Calculated properties

HSE06 run on Hf₄ZnAlN₂(112̄0) surface (P6̄m2, hexagonal), film 8.0 angstroms in thickness finished: work function = 3.13 eV
HISS run on Li₂BaSrSb₂ (P3̄m1, trigonal) finished: CBM effective mass = 0.38 mₑ
r²SCAN run on V₂Ni₃(001) surface (Cmcm, orthorhombic), film 8.2 angstroms in thickness (remark: doubtful) finished: work function = 4.83 eV
HSE12s run on WAlO4 (C2/m), Pt substituting for Al, 1 in 8 finished: computed largest E_g near the Fermi energy = 1.010 eV, computed energy separation between the highest filled and lowest empty states = 0.739 eV, net magnetic moment of the simulation cell (spin only) = 1 Bohr magnetons, maximum atom-resolved spin moment = 0.446 Bohr magnetons